{"compound": "NbCo4Al", "space_group": "F-43m", "system": "+1.5% uniaxial strain along [001], other dimensions held", "method": "LAK", "N(E) within ~0.2 eV of EF [states/eV per atom]": 1.154}